DFT results

Crystal  System  Method  Remark  Energy of the transition state relative to the neutral dangling bond alone and NH3 in the gas [eV]  Energy of the final state relative to the neutral dangling bond alone and NH3 in the gas [eV]
a Si dangling bond (backed by two Si and one O) near the interface of Al2O3 on Si(001)  0.6 Å into the Si from interface 2, the lower (001) face of Si against Al2O3, total charge 0, reaction: Si• + NH3 → Si-NH2 + H  RPBE  one path at one site in one model; the bonds that change differ from those named; the released atom ends up bonded, not free; not checked against measurements  1.21  0.34